Calculated properties

When Sr4Ni3Sb (Pmm2) is calculated with MACE-MPA-0 (machine-learned potential), the K0 is 31 GPa.